DFT results

Na2O2Pt [Immm], uniaxial [001] strain of +1% | PBE | lowest optical phonon at the zone centre (negative if imaginary) 115.9 cm⁻¹ | mean electronic relative permittivity 4.431 | long-wavelength refractive index (mean over directions) 2.105
Se [P3121], P = 1.5 GPa | PBE+D3 | lowest optical phonon at the zone centre (negative if imaginary) 130.8 cm⁻¹